HSE06 hybrid DFT predicts that oxygen vacancy with incorporated fluorine near the interface between amorphous HfO₂ and the amorphous InGaZn₄O₇ beneath it (0.2 Å into the amorphous HfO2 from interface 1) (remark: one site in one model; the defect moves or rebonds away from this site; a lower structure may be missing; not checked against measurements) has an Eb(F) referenced to F interstitial 4.1 Å inside a-HfO₂, bound > 0, EF = EV of a-InGaZn₄O₇ of -3.73 eV, a F binding energy relative to interstitial F 4.1 Å into a-HfO₂, positive if bound, EF at midgap of a-InGaZn₄O₇ of -1.26 eV and a binding energy (positive if bound) relative to interstitial F 4.1 Å into the amorphous HfO₂, Fermi level at the CBM of amorphous InGaZn₄O₇ of -0.74 eV.